crystal; symmetry; case; theory; remark; highest Γ-point phonon frequency [1/cm]
ordered Ag2Te0.5Se2.5; I4/m; -; r2SCAN; without LO-TO splitting; 156
ordered In0.5Al0.5Sb0.25As0.75; Cm; -; LDA; without LO-TO splitting; 352
antiperovskite Sr3SnO; Pm-3m; -2.4% biaxial strain in the (001) plane; LDA; without LO-TO splitting; 314
In3Al3P5Bi; Cm; -; r2SCAN; without LO-TO splitting; 428